Computed values

[B1WC] MgCdPbHgSe4 [I-4] (remark: doubtful: it includes the strain energy of another functional's geometry): ΔE_mix vs. I-42m MgCd2HgSe4 and I-42m MgPb2HgSe4 = 3.429 meV atom⁻¹